When a Zn atom (bonded to 3 O at 1.88 to 2.00 Å) in a-InGaZnO₄ (low density, 5.53 g/cc) (defect-free, melt-quenched sample 5) is calculated with r2SCAN meta-GGA (remark: such values missed their lab check; a learned potential made the glass), the QCC C_Q for Zn-67 is 48.2 MHz and the asymmetry parameter η of the electric field gradient tensor is 0.67.